DFT results

Q: What does r2SCAN+U give for spinel MnRh2O4?
A: The density is 6.70 g/cm³ and the energy above competing phases is -15 meV/atom.

Task: estimate the r2SCAN+U+rVV10 result for Ti3SnO8 (Cmmm).
Answer: density 5.00 g/cm³ and energy above competing phases 26 meV/atom

Task: estimate the r²SCAN result for the scandium manganese silicide ScMn6Si6 (P6/mmm, #191).
Answer: density 5.35 g/cm³, energy above competing phases 2 meV/atom, cohesive energy 4.38 eV/atom and states at Fermi level 0.21 per eV per atom

Q: What does r²SCAN give for Hf5BN4 (I4/m)?
A: The density is 13.23 g/cm³, the energy above competing phases is -1 meV/atom, the cohesive energy is 7.43 eV/atom and the states at Fermi level is 0.23 per eV per atom.

Q: What does r2SCAN+rVV10 give for the Rh-Ir compound RhIr5 (P4/mmm, #123)?
A: The density is 21.04 g/cm³, the energy above competing phases is 6 meV/atom, the cohesive energy is 7.31 eV/atom and the states at Fermi level is 0.89 per eV per atom.

Task: estimate the r2SCAN+U result for the lead titanium oxide PbTi2O6 (C2/m, #12).
Answer: density 6.09 g/cm³ and energy above competing phases 19 meV/atom

Q: What does r2SCAN+rVV10 give for Sb8Se3 (R-3m, #166)?
A: The density is 6.25 g/cm³, the energy above competing phases is 19 meV/atom, the cohesive energy is 2.88 eV/atom and the states at Fermi level is 0.06 per eV per atom.

Q: What does r²SCAN give for BaAl3Si (I4mm)?
A: The density is 3.64 g/cm³, the energy above competing phases is 48 meV/atom, the cohesive energy is 3.77 eV/atom and the states at Fermi level is 0.31 per eV per atom.